Computed values

- (100) Ti5As2S surface [Pbam], 10.2 Å thick: HSE06 (remark: doubtful: it includes the strain energy of another functional's geometry) surface formation energy 2.03 J m-2
- MgMnSe2O8 [I-4m2], neutral O vacancy (site 2 of 2), 36-atom cell: MVS calculated largest spacing between adjacent energy levels near the Fermi level 2.476 eV, calculated E_LUMO − E_HOMO 2.476 eV
- Rb2VCl4Br2 [I4/mmm]: MACE-MPA-0 (machine-learned potential) C44 5.38 GPa, Poisson's ratio νH in the Hill approximation 0.259, longitudinal wave speed cL in a polycrystal 2.154 km s⁻¹, shear sound speed (polycrystalline) 1.229 km s⁻¹, ΘD (elastic) 128.9 K
- In3AlAsSb3 [P3m1], substitutional Si impurity at the As site (SiAs), 1 out of 4: BEEF-vdW energy of substitution 1.17 eV
- (100) Ti2VO4 surface [Fdd2], 11.8 Å thick: PBEsol work function 3.92 eV
- Ca2MgZn4Al3 [C222], substitutional Ge impurity at the Al site (GeAl) (5-fold site), 1 out of 9: HSE06 DOS near EF (about ±0.4 eV) 0.336 states/eV per atom
- Cu2HgSnSe2S2 [Fmm2]: r2SCAN average volume per atom 23.0 A^3/atom
- GaPSe4 [P-42c], Te substituting for Se, 1 in 32: r²SCAN+D3(BJ) calculated largest spacing between adjacent energy levels near the Fermi level 1.615 eV, calculated E_LUMO − E_HOMO 1.615 eV
- Mg4STe3 [Pmn21], As substituting for S, 1 in 4: MS1 calculated largest spacing between adjacent energy levels near the Fermi level 2.401 eV, calculated E_LUMO − E_HOMO 0.610 eV
- ZnSnSiO5 [Amm2], neutral Zn-on-Sn antisite defect (ZnSn), 48-atom simulation cell: TM net spin magnetic moment per cell 1.999 μ_B, maximum local spin moment 0.432 μ_B
- PtIn2 [I4/mcm]: PBEsol DOS near EF (about ±0.2 eV) 0.385 states/eV per atom
- Fe2Pd3Ni, (100) film, about 12 Å thick ({112} on the underlying tetragonal axes): HSE06 net spin moment 1.45 μ_B/atom
- TaRuCu3Pt [R3m]: HSE03 calculated band gap 0.00 eV
- InAlGa2P3As [Pm]: HSE12 CBM effective mass 0.14 m₀
- (11-20) YRh2PdGa4 surface [R-3m], 8.4 Å thick: PBEsol calculated band gap 0.00 eV
- La6ZrO12 [R-3], neutral O self-interstitial (O_i), 38-atom simulation cell: LDA DOS near EF (about ±0.4 eV) 0.887 states/eV per atom
- WAlO4 [C2/m], substitutional Co impurity at the Al site (CoAl), 1 out of 8: HSE06 (remark: doubtful: the cells may differ in a second way, such as a distortion that only some of them made, so their differences needn't come from the stated change) calculated largest spacing between adjacent energy levels near the Fermi level 2.032 eV, calculated E_LUMO − E_HOMO 2.032 eV
- (11-20) TlGeSbBr6 surface [P312], 7.1 Å thick: r2SCAN VBM depth below vacuum 6.36 eV
- Ba2SiSe4 [P21/m]: WC calculated largest spacing between adjacent energy levels near the Fermi level 2.537 eV, calculated E_LUMO − E_HOMO 2.537 eV
- K2InCl3 [Immm]: MACE-MPA-0 (machine-learned potential) average volume per atom 33.7 A^3/atom
- CsTiTe2 [C2/c]: SCAN+rVV10 average volume per atom 40.9 A^3/atom
- Sb2S3 (antimony(III) sulfide), neutral S monovacancy (VS) (site 2 of 3) in a sheet, S-rich case, periodic cell with 30 atoms: PET-OMat-S (machine-learned potential) formation energy 0.99 eV
- LaCr4Al8 [C2/m]: PBEsol+DMFT max. long-lived d moment (PM state) 0.997 μ_B, instantaneous d-shell moment (maximum over sites) 2.252 μ_B
- YTa3N6 [P2_1/m]: RS-DDH+SOC calculated largest spacing between adjacent energy levels near the Fermi level 1.083 eV, calculated E_LUMO − E_HOMO 1.083 eV